Formula & Symmetry & Theory & Largest hopping integral in the frontier d bands [eV] & Energy spread of the frontier d-orbital levels [eV] & Frontier d-band width [eV] & Electronic dimensionality from the connectivity of the dominant hopping integrals \\
\hline
KCu(CO₃)F & #26 & GGA-PBEsol & 0.262 & 0.00 & 1.70 & 1 \\